DFT results

With DFT-PBE, we obtain for Sc2CN (No. 166) a lattice parameter a of 3.207 angstrom, a c-axis lattice parameter of 16.38 angstrom, a crystallographic density D_x of 3.959 g/cm3 and a nearest-neighbor distance averaged over all atoms of 2.281 angstrom.
Calculations on CoMnP (No. 189) with DFT-PBEsol yield a lattice parameter a of 5.769 angstrom, a c-axis lattice parameter of 3.388 angstrom, a crystallographic density D_x of 7.390 g/cm3, a nearest-neighbor distance averaged over all atoms of 2.245 angstrom, a minimum first-shell distance around Co of 2.183 angstrom and a longest Co bond length in the first coordination shell of 2.245 angstrom.
With DFT-PBEsol, we obtain for Fe3CoNi8 (No. 47) (-2.25% biaxial strain in the (100) plane) a lattice parameter a of 3.560 angstrom, a unit-cell parameter b of 3.433 angstrom, a c-axis lattice parameter of 10.17 angstrom, a crystallographic density D_x of 9.301 g/cm3, a nearest-neighbor distance averaged over all atoms of 2.408 angstrom and a minimum first-shell distance around Fe of 2.398 angstrom.
Calculations on AlInB2Sb4 (No. 115) with DFT-PBE yield a lattice parameter a of 4.067 angstrom, a c-axis lattice parameter of 24.38 angstrom, a crystallographic density D_x of 5.356 g/cm3, a nearest-neighbor distance averaged over all atoms of 2.468 angstrom, a minimum first-shell distance around In of 2.788 angstrom and a longest In bond length in the first coordination shell of 2.790 angstrom.
With DFT-PBE, we obtain for InGaAlSb3 (No. 156) (+1% biaxial strain in the (0001) plane) a lattice parameter a of 4.548 angstrom, a c-axis lattice parameter of 10.96 angstrom, a crystallographic density D_x of 4.879 g/cm3, a nearest-neighbor distance averaged over all atoms of 2.726 angstrom, a minimum first-shell distance around Al of 2.701 angstrom and a longest Al bond length in the first coordination shell of 2.753 angstrom.
Calculations on In3As2Sb (Imm2) (-1% uniaxial strain along [100]) with DFT-PBE yield a lattice parameter a of 4.441 angstrom, a unit-cell parameter b of 13.45 angstrom, a c-axis lattice parameter of 6.361 angstrom, a crystallographic density D_x of 5.385 g/cm3, a nearest-neighbor distance averaged over all atoms of 2.708 angstrom and a minimum first-shell distance around Sb of 2.826 angstrom.
With DFT-r2SCAN, we obtain for CoNiAu2Sn4 (P2/m) (+1% biaxial strain in the (100) plane) a lattice parameter a of 5.259 angstrom, a unit-cell parameter b of 4.163 angstrom, a c-axis lattice parameter of 7.190 angstrom, a crystallographic density D_x of 10.41 g/cm3, a nearest-neighbor distance averaged over all atoms of 2.624 angstrom and a minimum first-shell distance around Au of 2.629 angstrom.
Calculations on GeSi2O6 (No. 21) (+2.4% biaxial strain in the (001) plane) with DFT-PBEsol yield a lattice parameter a of 5.266 angstrom, a unit-cell parameter b of 9.262 angstrom, a c-axis lattice parameter of 5.492 angstrom, a crystallographic density D_x of 2.787 g/cm3, a nearest-neighbor distance averaged over all atoms of 1.636 angstrom and a minimum first-shell distance around Si of 1.622 angstrom.